{"compound": "CaCd(SeCN)4", "space_group": "P-1", "system": "gap: HSE06, wavelength: 589, thickness: 500", "method": "an independent-particle absorption spectrum (r2SCAN, shifted to HSE06's gap)", "remark": "on HSE06's gap", "optical absorption coefficient α at 589 nm [per μm]": 0.00, "photovoltaic efficiency limit for an absorber thickness of 500 nm [%]": 0.0, "refractive index at a wavelength of 589 nm": 2.00, "Δn(589 nm)": 0.600, "Abbe coefficient": 19.2}